Calculated properties

According to PBEsol+D3(BJ), Sn at the Bi position (site 1 of 4) in BiBr (bismuth monobromide) (No. 2) (substitution level 1/16) (remark: doubtful: it relaxed to a cell whose proportions differ from the given one's by over 8%) has a substitutional energy of 0.07 eV.

At the r2SCAN meta-GGA level, Hf₃Zr₅N₈ (No. 166) shows a DOS within ~0.4 eV of E_F of 0.313 states/eV per atom.